DFT results

* non-crystalline Ga-Zn oxide of metal composition Ga:Zn = 1:2, Zn atom (bonded to 2 O; to 3 O without the defect; 1.44 Å from the defect) at an O vacancy (charge 0; the missing O was bonded to 4 Zn; nearest metals Zn at 1.4 Å, Zn at 1.4 Å, Zn at 1.7 Å, Zn at 3.1 Å and Zn at 3.4 Å): HSE06 on r2SCAN geometries (remark: such values missed their lab check; a learned potential made the glass) ⁶⁷Zn NQCC (C_Q) 41.1 MHz
* non-crystalline In-Zn oxide of metal composition In:Zn = 1:2, Zn atom (bonded to 4 O at 1.99 to 2.04 Å), quenched sample no. 3, free of defects: r²SCAN (remark: such values missed their lab check; a learned potential made the glass) ⁶⁷Zn NQCC (C_Q) -18.4 MHz, EFG asymmetry parameter η 0.47
* non-crystalline Ga-Zn oxide of metal composition Ga:Zn = 1:1, Zn atom (bonded to 5 O at 1.99 to 2.16 Å), quenched sample no. 7, free of defects: HSE06 on r2SCAN geometries (remark: such values missed their lab check; a learned potential made the glass) ⁶⁷Zn NQCC (C_Q) -7.9 MHz
* non-crystalline Ga-Zn oxide of metal composition Ga:Zn = 2:1, Zn atom (bonded to 4 O; 3.44 Å from the defect) at interstitial H (charge -1; as H on metal; nearest metals Ga at 1.7 Å, Zn at 1.8 Å, Ga at 2.2 Å, Zn at 3.0 Å and Ga at 3.1 Å): LAK on r2SCAN geometries (remark: such values missed their lab check; a learned potential made the glass; usually not the lowest form at this charge) ⁶⁷Zn NQCC (C_Q) 28.0 MHz
* non-crystalline Ga-Zn oxide of metal composition Ga:Zn = 1:5, Zn atom (bonded to 4 O; 3.60 Å from the defect) at an O vacancy holding one H (charge +1; as H on metal; the missing O was bonded to 1 Ga and 2 Zn; nearest metals Zn at 1.7 Å, Zn at 1.8 Å, Ga at 2.9 Å, Zn at 3.0 Å and Zn at 3.5 Å): r²SCAN (remark: such values missed their lab check; a learned potential made the glass) ⁶⁷Zn NQCC (C_Q) 21.9 MHz, EFG asymmetry parameter η 0.47
* amorphous In-Ga-Zn-O (In:Ga:Zn = 3:2:1), Zn atom (bonded to 4 O; 3.43 Å from the defect) at interstitial H (charge +1; as a hydroxyl; nearest metals In at 2.5 Å, In at 2.5 Å, In at 2.6 Å, In at 3.1 Å and Ga at 3.3 Å): r²SCAN (remark: such values missed their lab check; a learned potential made the glass) ⁶⁷Zn NQCC (C_Q) 18.7 MHz, EFG asymmetry parameter η 0.18
* amorphous In-Ga-Zn-O (In:Ga:Zn = 1:3:6), Zn atom (bonded to 4 O; to 5 O without the defect; 3.45 Å from the defect) at an O vacancy with one H 3.7 Å away (charge -1; as H on metal; the missing O was bonded to 1 Ga and 3 Zn; the metals nearest to the vacant site are Ga at 1.3 Å, Ga at 1.7 Å, Zn at 2.3 Å, Zn at 3.3 Å and Zn at 3.4 Å): r²SCAN (remark: such values missed their lab check; a learned potential made the glass; metals trap two of the electrons, and in HSE06 such forms are almost never as stable as charge +1) ⁶⁷Zn NQCC (C_Q) -15.5 MHz, EFG asymmetry parameter η 0.81
* non-crystalline In-Zn oxide of metal composition In:Zn = 1:1, Zn atom (bonded to 4 O; 3.65 Å from the defect) at an O vacancy (charge 0; the missing O was bonded to 4 In; nearest metals In at 1.4 Å, In at 2.0 Å, In at 2.4 Å, In at 2.5 Å and Zn at 3.3 Å): HSE06 on r2SCAN geometries (remark: such values missed their lab check; a learned potential made the glass) ⁶⁷Zn NQCC (C_Q) -21.9 MHz